HSE06 on r2SCAN geometries run on amorphous In-Ga oxide (In:Ga = 1:5), O atom (bonded to 2 In and 1 Ga; 3.99 Å from the defect) at an O vacancy (charge +2; the missing O was bonded to 1 In and 3 Ga; nearest metals In at 2.0 Å, Ga at 2.2 Å, Ga at 2.4 Å, Ga at 2.8 Å and Ga at 3.3 Å) (remark: such values missed their lab check; a learned potential made the glass; includes a lasting rearrangement of the glass) finished: ¹⁷O quadrupole coupling constant (C_Q) = 5.84 MHz
LAK on r2SCAN geometries run on amorphous ternary oxide containing indium and zinc in a mole ratio of 5 to 1, O atom (bonded to 2 In and 1 Zn; to 3 In and 1 Zn without the defect; 2.82 Å from the defect) at interstitial H (charge -1; as H on metal; nearest metals Zn at 1.6 Å, In at 1.9 Å, In at 2.9 Å, Zn at 3.1 Å and In at 3.5 Å) (remark: such values missed their lab check; a learned potential made the glass; usually not the lowest form at this charge) finished: ¹⁷O quadrupole coupling constant (C_Q) = 3.49 MHz
r²SCAN run on amorphous ternary oxide containing indium and gallium in a mole ratio of 2 to 1, O atom (bonded to 2 In and 1 Ga; 2.98 Å from the defect) at an O vacancy holding one H (charge +1; as H on metal; the missing O was bonded to 2 In and 1 Ga; nearest metals In at 1.9 Å, In at 2.1 Å, Ga at 2.6 Å, Ga at 3.1 Å and Ga at 3.3 Å) (remark: such values missed their lab check; a learned potential made the glass) finished: ¹⁷O quadrupole coupling constant (C_Q) = 4.92 MHz, EFG asymmetry parameter η = 0.14
HSE06 on r2SCAN geometries run on amorphous InGaZnO4 of low density (5.24 g/cm³), O atom (bonded to 4 In; 3.67 Å from the defect) at interstitial H (charge +1; as a hydroxyl; nearest metals Zn at 2.4 Å, Zn at 2.4 Å, In at 2.7 Å, In at 2.7 Å and In at 2.7 Å) (remark: such values missed their lab check; a learned potential made the glass) finished: ¹⁷O quadrupole coupling constant (C_Q) = -1.20 MHz
r²SCAN run on a-In2O3, O atom (bonded to 3 In; 3.86 Å from the defect) at an O vacancy holding one H (charge +1; as H on metal; the missing O was bonded to 3 In; nearest metals In at 2.1 Å, In at 2.3 Å, In at 3.1 Å, In at 3.7 Å and In at 3.9 Å) (remark: such values missed their lab check; a learned potential made the glass; includes a lasting rearrangement of the glass) finished: ¹⁷O quadrupole coupling constant (C_Q) = 3.86 MHz, EFG asymmetry parameter η = 0.34
HSE06 on r2SCAN geometries run on amorphous Ga-Zn oxide (Ga:Zn = 5:1), O atom (bonded to 3 Ga; to 4 Ga without the defect; 2.05 Å from the defect) at an O vacancy (charge +2; the missing O was bonded to 3 Ga; nearest metals Ga at 2.3 Å, Ga at 2.3 Å, Ga at 2.6 Å, Ga at 2.8 Å and Ga at 3.5 Å) (remark: such values missed their lab check; a learned potential made the glass) finished: ¹⁷O quadrupole coupling constant (C_Q) = 4.44 MHz
LAK on r2SCAN geometries run on amorphous 2:1:2 indium-gallium-zinc oxide, O atom (bonded to 1 In and 2 Zn; 3.34 Å from the defect) at an O vacancy (charge 0; the missing O was bonded to 1 In, 1 Ga and 1 Zn; nearest metals Ga at 1.5 Å, Zn at 1.6 Å, In at 2.2 Å, Zn at 3.3 Å and Zn at 3.4 Å) (remark: such values missed their lab check; a learned potential made the glass) finished: ¹⁷O quadrupole coupling constant (C_Q) = 3.17 MHz
HSE06 on r2SCAN geometries run on amorphous In-Ga-Zn oxide (In:Ga:Zn = 3:2:1), O atom (bonded to 1 In and 2 Ga; 2.78 Å from the defect) at interstitial H (charge -1; as H on metal; nearest metals Ga at 1.6 Å, In at 2.5 Å, In at 2.7 Å, Ga at 3.2 Å and Ga at 3.3 Å) (remark: such values missed their lab check; a learned potential made the glass; usually not the lowest form at this charge; includes a lasting rearrangement of the glass) finished: ¹⁷O quadrupole coupling constant (C_Q) = 5.21 MHz
r²SCAN run on amorphous 5:1:6 indium-gallium-zinc oxide, O atom (bonded to 1 In and 3 Zn; 3.63 Å from the defect) at interstitial H (charge +1; as a hydroxyl; nearest metals Zn at 2.3 Å, Zn at 2.5 Å, In at 2.5 Å, In at 2.7 Å and In at 2.9 Å) (remark: such values missed their lab check; a learned potential made the glass) finished: ¹⁷O quadrupole coupling constant (C_Q) = 2.25 MHz, EFG asymmetry parameter η = 0.77
LAK on r2SCAN geometries run on amorphous ternary oxide containing gallium and zinc in a mole ratio of 1 to 5, O atom (bonded to 1 Ga and 3 Zn; 2.97 Å from the defect) at interstitial H (charge +1; as a hydroxyl; nearest metals Zn at 2.4 Å, Zn at 2.6 Å, Zn at 2.6 Å, Zn at 3.0 Å and Ga at 3.0 Å) (remark: such values missed their lab check; a learned potential made the glass) finished: ¹⁷O quadrupole coupling constant (C_Q) = -1.82 MHz
r2SCAN with semicore states run on amorphous ternary oxide containing indium and gallium in a mole ratio of 1 to 1, O atom (bonded to 2 In and 1 Ga at 1.90 to 2.10 Å), defect-free, quenched sample 1 (remark: such values missed their lab check; a learned potential made the glass) finished: ¹⁷O quadrupole coupling constant (C_Q) = 5.27 MHz
r²SCAN run on amorphous In-Ga-Zn oxide (In:Ga:Zn = 2:3:1), O atom (neighbours Ga at 1.79 Å (which has 4 O), Zn at 1.91 Å (4 O), In at 2.16 Å (4 O); 3.14 Å from the defect) at an O vacancy holding one H (charge -1; as H on metal; the missing O was bonded to 1 In and 2 Ga; nearest metals Ga at 1.8 Å, Ga at 1.8 Å, In at 2.1 Å, Ga at 3.6 Å and Ga at 3.6 Å) (remark: such values missed their lab check; a learned potential made the glass; it may ionize in a larger cell; metals trap two of the electrons, and in HSE06 such forms are almost never as stable as charge +1) finished: ¹⁷O quadrupole coupling constant (C_Q) = -3.86 MHz, EFG asymmetry parameter η = 0.34
r²SCAN run on a-Ga2O3, O atom (bonded to 3 Ga; 3.24 Å from the defect) at interstitial H (charge +1; as a hydroxyl; nearest metals Ga at 2.4 Å, Ga at 2.5 Å, Ga at 2.5 Å, Ga at 2.7 Å and Ga at 2.8 Å) (remark: such values missed their lab check; a learned potential made the glass) finished: ¹⁷O quadrupole coupling constant (C_Q) = 5.73 MHz, EFG asymmetry parameter η = 0.65
HSE06 on r2SCAN geometries run on amorphous 4:1:1 indium-gallium-zinc oxide, O atom (bonded to 3 In and 1 Zn; 2.46 Å from the defect) at an O vacancy holding two H (charge +2; as one H on metal and a hydroxyl; the missing O was bonded to 3 In and 1 Ga; nearest metals In at 2.2 Å, In at 2.2 Å, In at 2.3 Å, Ga at 2.4 Å and In at 3.1 Å) (remark: such values missed their lab check; a learned potential made the glass) finished: ¹⁷O quadrupole coupling constant (C_Q) = 3.60 MHz
HSE06 on r2SCAN geometries run on amorphous ternary oxide containing indium and zinc in a mole ratio of 1 to 3, O atom (bonded to 1 In and 3 Zn; 2.51 Å from the defect) at an O vacancy holding two H (charge 0; as two H on metals; the missing O was bonded to 3 In and 1 Zn; nearest metals In at 2.1 Å, Zn at 2.1 Å, In at 2.2 Å, In at 2.6 Å and Zn at 2.9 Å) (remark: such values missed their lab check; a learned potential made the glass) finished: ¹⁷O quadrupole coupling constant (C_Q) = 4.01 MHz
HSE06 on r2SCAN geometries run on amorphous In-Ga-Zn oxide (In:Ga:Zn = 3:1:2), O atom (bonded to 2 In and 1 Zn; to 3 In and 1 Zn without the defect; 3.35 Å from the defect) at interstitial H (charge -1; as a hydroxyl; nearest metals Zn at 2.3 Å, Zn at 2.5 Å, In at 2.6 Å, In at 2.6 Å and In at 2.9 Å) (remark: such values missed their lab check; a learned potential made the glass; it may ionize in a larger cell; metals trap two of the electrons, and in HSE06 such forms are almost never as stable as charge +1) finished: ¹⁷O quadrupole coupling constant (C_Q) = 4.31 MHz
HSE06 on r2SCAN geometries run on amorphous 4:2:3 indium-gallium-zinc oxide, O atom (bonded to 1 In and 2 Ga at 1.84 to 2.13 Å), defect-free, quenched sample 6 (remark: such values missed their lab check; a learned potential made the glass) finished: ¹⁷O quadrupole coupling constant (C_Q) = 6.09 MHz
HSE06 on r2SCAN geometries run on amorphous 2:2:1 indium-gallium-zinc oxide, O atom (bonded to 2 In and 1 Ga; 2.90 Å from the defect) at interstitial H (charge -1; as H on metal; nearest metals In at 1.7 Å, Ga at 2.5 Å, Ga at 2.6 Å, Ga at 3.3 Å and Ga at 3.3 Å) (remark: such values missed their lab check; a learned potential made the glass; the structure isn't a minimum in HSE06; usually not the lowest form at this charge) finished: ¹⁷O quadrupole coupling constant (C_Q) = 5.51 MHz
LAK on r2SCAN geometries run on amorphous 2:1:1 indium-gallium-zinc oxide, O atom (bonded to 1 In, 1 Ga and 1 Zn at 1.94 to 2.10 Å), defect-free, quenched sample 1 (remark: such values missed their lab check; a learned potential made the glass) finished: ¹⁷O quadrupole coupling constant (C_Q) = -2.18 MHz
r2SCAN with semicore states run on amorphous In-Ga-Zn oxide (In:Ga:Zn = 10:1:1), O atom (bonded to 3 In and 1 Ga at 1.88 to 2.23 Å), defect-free, quenched sample 4 (remark: such values missed their lab check; a learned potential made the glass) finished: ¹⁷O quadrupole coupling constant (C_Q) = -2.95 MHz
LAK on r2SCAN geometries run on amorphous ternary oxide containing indium and zinc in a mole ratio of 2 to 1, O atom (bonded to 3 In; 3.34 Å from the defect) at an O vacancy holding one H (charge -1; as H on metal; the missing O was bonded to 3 In; nearest metals In at 1.5 Å, In at 2.1 Å, In at 2.4 Å, Zn at 2.4 Å and In at 3.6 Å) (remark: such values missed their lab check; a learned potential made the glass; it may ionize in a larger cell; metals trap two of the electrons, and in HSE06 such forms are almost never as stable as charge +1; includes a lasting rearrangement of the glass) finished: ¹⁷O quadrupole coupling constant (C_Q) = 3.55 MHz
HSE06 on r2SCAN geometries run on amorphous 1:3:6 indium-gallium-zinc oxide, O atom (bonded to 1 In, 1 Ga and 2 Zn; 2.82 Å from the defect) at interstitial H (charge +1; as a hydroxyl; nearest metals Zn at 2.2 Å, Zn at 2.4 Å, Zn at 2.4 Å, Ga at 2.6 Å and Zn at 2.8 Å) (remark: such values missed their lab check; a learned potential made the glass; includes a lasting rearrangement of the glass) finished: ¹⁷O quadrupole coupling constant (C_Q) = 2.50 MHz
HSE06 on r2SCAN geometries run on amorphous 5:1:3 indium-gallium-zinc oxide, O atom (bonded to 2 In, 1 Ga and 1 Zn at 1.84 to 2.21 Å), defect-free, quenched sample 1 (remark: such values missed their lab check; a learned potential made the glass) finished: ¹⁷O quadrupole coupling constant (C_Q) = -2.53 MHz
r2SCAN with semicore states run on amorphous 1:1:2 indium-gallium-zinc oxide, O atom (bonded to 2 In, 1 Ga and 1 Zn at 1.84 to 2.22 Å), defect-free, quenched sample 1 (remark: such values missed their lab check; a learned potential made the glass) finished: ¹⁷O quadrupole coupling constant (C_Q) = -3.64 MHz
r2SCAN with semicore states run on amorphous In-Ga-Zn oxide (In:Ga:Zn = 2:1:3), O atom (bonded to 1 In, 1 Ga and 1 Zn at 1.87 to 2.22 Å), defect-free, quenched sample 2 (remark: such values missed their lab check; a learned potential made the glass) finished: ¹⁷O quadrupole coupling constant (C_Q) = 4.26 MHz
HSE06 on r2SCAN geometries run on amorphous 1:4:1 indium-gallium-zinc oxide, O atom (neighbours Ga at 1.78 Å (which has 4 O), Ga at 1.79 Å (4 O); 2.95 Å from the defect) at an O vacancy holding one H (charge -1; as H on metal; the missing O was bonded to 3 Ga; nearest metals Ga at 1.5 Å, Ga at 1.6 Å, Ga at 2.1 Å, Ga at 2.7 Å and Ga at 3.4 Å) (remark: such values missed their lab check; a learned potential made the glass; metals trap two of the electrons, and in HSE06 such forms are almost never as stable as charge +1) finished: ¹⁷O quadrupole coupling constant (C_Q) = -7.01 MHz, EFG asymmetry parameter η = 0.23
HSE06 on r2SCAN geometries run on amorphous In-Zn oxide (In:Zn = 1:1), O atom (bonded to 1 In and 3 Zn; 3.82 Å from the defect) at interstitial H (charge +1; as a hydroxyl; nearest metals Zn at 2.2 Å, Zn at 2.4 Å, Zn at 2.5 Å, In at 2.6 Å and In at 2.7 Å) (remark: such values missed their lab check; a learned potential made the glass; includes a lasting rearrangement of the glass) finished: ¹⁷O quadrupole coupling constant (C_Q) = 3.07 MHz
r²SCAN run on amorphous ternary oxide containing indium and zinc in a mole ratio of 1 to 2, O atom (bonded to 2 In and 2 Zn at 1.96 to 2.46 Å), defect-free, quenched sample 2 (remark: such values missed their lab check; a learned potential made the glass) finished: ¹⁷O quadrupole coupling constant (C_Q) = 3.44 MHz, EFG asymmetry parameter η = 0.70
r²SCAN run on amorphous 1:1:4 indium-gallium-zinc oxide, O atom (bonded to 1 In and 2 Ga; 2.24 Å from the defect) at interstitial H (charge -1; as a hydroxyl; nearest metals Ga at 2.5 Å, Zn at 2.7 Å, In at 2.8 Å, Ga at 3.4 Å and Zn at 3.6 Å) (remark: such values missed their lab check; a learned potential made the glass; metals trap two of the electrons, and in HSE06 such forms are almost never as stable as charge +1; includes a lasting rearrangement of the glass) finished: ¹⁷O quadrupole coupling constant (C_Q) = 4.19 MHz, EFG asymmetry parameter η = 0.68